Calculated properties

HSE06 on r²SCAN geometries predicts that an H atom (neighbours Zn at 1.69 Å (which has 3 O), In at 2.00 Å (4 O); nearest O at 2.72 and 2.73 Å) at an O vacancy holding one H (charge +1; as H on metal; the missing O was bonded to 1 In, 1 Ga and 1 Zn; nearest metals In at 1.7 Å, Ga at 2.1 Å, Zn at 2.2 Å, Zn at 2.8 Å and Ga at 3.0 Å) in non-crystalline InGaZnO$_4$ formed by cooling at 3 kelvin per picosecond (remark: such values missed their lab check, which had only other elements; a learned potential made the glass; the sign means little, as η is near 1) has a NQCC C_Q for ²H of -0.037 MHz and an asymmetry parameter η of the electric field gradient tensor of 0.91.

rev-vdW-DF2//r²SCAN+rVV10 predicts that the reaction O-H* + SiCl4 → O-SiCl3* + HCl on amorphous SiO2 with 4.1 OH per nm² (1.45 nm² cell) (remark: not checked against measurements; one patch of a glass that a learned potential made; the slab has a lower form) has a reaction energy before product desorption, relative to the separated reactants of -0.57 eV, a ΔE$_r$ for non-interacting reactants going to non-interacting products of -0.26 eV and a product desorption energy of 0.31 eV.